AlN(0001), with three F for every four top Al atoms, surface Al atom (bonded to 3 N, and to O of the adsorbate; 1.9 Å below the adsorbate-free surface's top heavy atom; one of 2 alike) beside intact adsorbed acetic acid, coverage 1.00 per nm² / r2SCAN+rVV10 (remark: the slab has an unscreened polarization field; a bond of the surface opens) / shortest bond length Al-N 1.84 Å / longest bond length Al-N 1.87 Å / bond length Al-O (to the adsorbate) 1.94 Å